{"compound": "PdNi3SiGe3", "space_group": "#6", "method": "r2SCAN meta-GGA", "remark": "doubtful: it includes the strain energy of another functional's geometry", "heat of formation [eV/atom]": -0.33}
{"compound": "AgCuSn8", "space_group": "#21", "method": "r2SCAN meta-GGA", "heat of formation [eV/atom]": 0.13}
{"compound": "312 MAX phase Ti3C2Ge", "method": "DFT (PBE)", "heat of formation [eV/atom]": -0.89}
{"compound": "ZrIr3Si3Ge", "space_group": "#6", "method": "DFT (PBEsol)", "heat of formation [eV/atom]": -0.62}
{"compound": "ordered Cd0.8Hg0.2S", "space_group": "#44", "method": "DFT-LDA", "heat of formation [eV/atom]": -0.59}
{"compound": "Au5HCl4", "space_group": "#139", "method": "r2SCAN+D3(BJ)", "heat of formation [eV/atom]": -0.03}
{"compound": "TlRbH2", "space_group": "P4/mmm", "method": "r2SCAN meta-GGA", "heat of formation [eV/atom]": 0.17}
{"compound": "RuCo3Si8", "space_group": "#12", "method": "DFT (PBE)", "heat of formation [eV/atom]": -0.39}